HfSeS (P21/m), at T = 600 K by r2SCAN+rVV10 => frequency below which phonons contribute 50% of κL in 100 nm grains 62 cm-1, frequency below which phonons contribute 90% of κL in 100 nm grains 116 cm-1
leningradite (PbCu3V2O8Cl2), at T = 300 K by r2SCAN => frequency below which phonons contribute 50% of κL in 100 nm grains 72 cm-1, frequency below which phonons contribute 90% of κL in 100 nm grains 302 cm-1
Ba2OI2 (Ibam), holes by r2SCAN+SOC => Seebeck coefficient α for a doping density of 1e+18/cm³ at 300 K 549 uV/K, Seebeck coefficient α for a doping density of 1e+19/cm³ at 300 K 355 uV/K, Seebeck coefficient α for a doping density of 1e+20/cm³ at 300 K 186 uV/K, Seebeck coefficient α for a doping density of 1e+21/cm³ at 300 K 81 uV/K
Sr6SeS5 (C2/m), at T = 300 K by r2SCAN+rVV10 => a-axis κph within one 100 nm crystallite 4.6 W/m-K, lattice thermal conductivity along the b axis within a single 100 nm grain 4.1 W/m-K, intragranular κ_lat along the c axis (grain size 100 nm) 4.7 W/m-K